Computed values

| crystal | space group | case | theory | remark | result |
|---|---|---|---|---|---|
| NiAgCu2 | #10 | biaxially strained by +1% in the (100) plane | HSE06 hybrid DFT | - | D(E) averaged from about 0.2 eV below to about 0.2 eV above E_F 0.279 states/eV per atom; ⟨v_F⟩ 9.192 10⁵ m/s |
| Ca2Ni3P | #166 | - | HSE06 hybrid DFT | doubtful: it includes the strain energy of another functional's geometry | ΔH_f -0.38 eV per atom |